orthorhombic In2GaAlAs4 (indium gallium aluminum arsenide) in #25 | HSE06 hybrid DFT | computed direct band gap: 1.085 eV
stannite CdCu2GeTe4 | HSE06 hybrid DFT | computed direct band gap: 0.749 eV
monoclinic AgBaAsSe3 in #11 | HSE06 hybrid DFT | computed direct band gap: 0.953 eV
trigonal Sc2InN3 (scandium indium nitride) in #164, -2.4% (0001) biaxial strain | evGW@r2SCAN | computed direct band gap: 3.520 eV